Calculated properties

DFT (PBEsol) run on Li3AgAuF5 (Imm2) (remark: doubtful: the cell and its end members may not have kept one structure) finished: mixing energy relative to Li₃Ag₂F₅ and Li₃Au₂F₅ in the Immm structure = 28.35 meV/atom